Computed values

Q: What does r2SCAN+rVV10 give for Pb2SiC (space group R3m) (at 0.5 GPa)?
A: The DOS near EF (about ±0.2 eV) is 0.286 states/eV per atom.

Q: What does MGGAC give for RhSn2 (space group I4/mcm) (+2% biaxial strain in the (110) plane)?
A: The DOS near EF (about ±0.2 eV) is 0.396 states/eV per atom.

Q: What does r²SCAN give for TaCo2Ni (space group I-4m2)?
A: The DOS near EF (about ±0.2 eV) is 0.500 states/eV per atom, the average Fermi velocity is 3.765 10⁵ m/s, the spin polarisation near the Fermi level is -33.83 % and the max. atomic spin moment ms is 1.409 Bohr magnetons.

Task: estimate the vdW-DF result for cubic NbVBr6 (space group Fm-3m) (pressure: 2 GPa).
Answer: DOS near EF (about ±0.2 eV) 0.533 states/eV per atom, spin polarisation near the Fermi level -76.70 % and max. atomic spin moment ms 2.575 Bohr magnetons

Q: What does MS1 give for rhombohedral RuCo3Ag (space group R3m)?
A: The DOS near EF (about ±0.2 eV) is 0.871 states/eV per atom, the spin polarisation near the Fermi level is -19.83 % and the max. atomic spin moment ms is 1.834 Bohr magnetons.

Task: estimate the r²SCAN result for BeFe2Si (space group Fm-3m).
Answer: DOS near EF (about ±0.2 eV) 0.789 states/eV per atom, average Fermi velocity 3.726 10⁵ m/s, spin polarisation near the Fermi level -73.40 % and max. atomic spin moment ms 0.724 Bohr magnetons

Task: estimate the LAK result for monoclinic Ag2PdSn (space group P2_1/m) (under +4.5% shear between [010] and [100]).
Answer: DOS near EF (about ±0.2 eV) 0.316 states/eV per atom

Task: estimate the GGA-PBEsol result for rhombohedral MgLa2FeS6 (space group R-3).
Answer: DOS near EF (about ±0.2 eV) 0.611 states/eV per atom, spin polarisation near the Fermi level -76.21 % and max. atomic spin moment ms 1.514 Bohr magnetons

Q: What does HSE give for hexagonal PtNi7 (space group P-6m2) (remark: doubtful: the cell isn't fully relaxed)?
A: The DOS near EF (about ±0.2 eV) is 0.269 states/eV per atom, the spin polarisation near the Fermi level is -20.90 % and the max. atomic spin moment ms is 1.007 Bohr magnetons.

Q: What does r²SCAN give for Mg2Al (space group Cmcm) (remark: doubtful)?
A: The DOS near EF (about ±0.2 eV) is 0.434 states/eV per atom.

Q: What does r2SCAN+rVV10 give for FePdS2 (space group P-6m2)?
A: The DOS near EF (about ±0.2 eV) is 0.543 states/eV per atom, the average Fermi velocity is 3.916 10⁵ m/s, the spin polarisation near the Fermi level is 31.18 % and the max. atomic spin moment ms is 2.539 Bohr magnetons.

Task: estimate the r2SCAN-L result for tetragonal Ti2Nb2IrCu (space group P4/mmm).
Answer: DOS near EF (about ±0.2 eV) 0.938 states/eV per atom

Q: What does MVS give for tetragonal VRu8 (space group I4/mmm)?
A: The DOS near EF (about ±0.2 eV) is 1.173 states/eV per atom.

Q: What does r²SCAN give for monoclinic AgAu3In (space group C2/c)?
A: The DOS near EF (about ±0.2 eV) is 0.284 states/eV per atom, the Voigt–Reuss–Hill shear modulus is 19.47 GPa, the E_VRH is 55.44 GPa, the ν_VRH is 0.424, the polycrystalline P-wave velocity is 3.145 km/s and the transverse elastic wave velocity in the polycrystal is 1.145 km/s.

Q: What does HSE03 give for Ir3GaGe2 (space group P6/mmm) (on the lattice of Co3GaGe2)?
A: The DOS near EF (about ±0.2 eV) is 0.311 states/eV per atom.

Task: estimate the HSE result for B2 VRu (space group Pm-3m).
Answer: DOS near EF (about ±0.2 eV) 1.171 states/eV per atom, average Fermi velocity 4.053 10⁵ m/s, Voigt–Reuss–Hill shear modulus 73.06 GPa, E_VRH 202.1 GPa, elastic stiffness c11 376.5 GPa and elastic stiffness c12 244.3 GPa

Task: estimate the OFR2 result for tetragonal ReFe4Co4Ni (space group P4mm).
Answer: DOS near EF (about ±0.2 eV) 0.831 states/eV per atom, spin polarisation near the Fermi level -49.33 % and max. atomic spin moment ms 2.813 Bohr magnetons

Task: estimate the GGA-PBEsol result for Cu2AuSn (space group R3m) (at 2.5 GPa).
Answer: DOS near EF (about ±0.2 eV) 0.239 states/eV per atom

Q: What does GGA-PBEsol give for hexagonal Mo2GaC (space group P-6m2) (under +1.5% shear between [1-100] and [11-20]) (remark: doubtful: the average over energy may be far from the value at the Fermi level itself, and can even change the other way)?
A: The DOS near EF (about ±0.2 eV) is 0.560 states/eV per atom.

Task: estimate the rev-vdW-DF2 result for Bi3Se4 (space group R-3m) (+1% uniaxial strain along [0001]).
Answer: DOS near EF (about ±0.2 eV) 0.423 states/eV per atom, elastic strain energy 0.194 meV atom⁻¹ and uniaxial stress σ (positive in tension) 0.200 GPa

Q: What does WC give for hexagonal FeCoGa (space group P6_3/mmc)?
A: The DOS near EF (about ±0.2 eV) is 0.766 states/eV per atom, the spin polarisation near the Fermi level is -36.94 % and the max. atomic spin moment ms is 2.279 Bohr magnetons.

Q: What does GGA-PBEsol give for orthorhombic Mo2Co5Ir (space group Amm2)?
A: The DOS near EF (about ±0.2 eV) is 0.836 states/eV per atom, the spin polarisation near the Fermi level is 4.63 % and the max. atomic spin moment ms is 0.535 Bohr magnetons.

Task: estimate the r²SCAN result for bcc W (uniaxial [111] strain of -2.25%).
Answer: DOS near EF (about ±0.2 eV) 0.388 states/eV per atom, average Fermi velocity 8.510 10⁵ m/s and uniaxial stress σ (positive in tension) -10.81 GPa

Q: What does rMS-RPBEl give for BaSrZn2Sn2 (space group P-3m1) (-0.8% biaxial strain in the (0001) plane)?
A: The DOS near EF (about ±0.2 eV) is 0.274 states/eV per atom.